DFT results

With r2SCAN, we obtain for the (010) surface of CuP15 (space group P21/c) a surface energy γ of 0.13 J m-2.

Calculations on the (112) surface of Ba2BiInSeS4 (space group Cmc21) with r2SCAN+rVV10 yield a surface energy γ of 0.69 J m-2.